Simulation summary

[r2SCAN+rVV10] polar orthorhombic (Pca21) Hf0.5Zr0.5O2 with Tm on 18.8% of the cation sites and compensating vacancies on 4.69% of the O sites, stress-free, one quasi-random Hf13Zr13Tm6O61 cell (remark: the polar phase is strongly distorted): Tm effective coordination number = 6.7, mean bond length of thulium atoms = 2.281 Å, Hf effective coordination number = 6.5, mean bond length of hafnium atoms = 2.125 Å, Zr effective coordination number = 6.5, mean bond length of zirconium atoms = 2.137 Å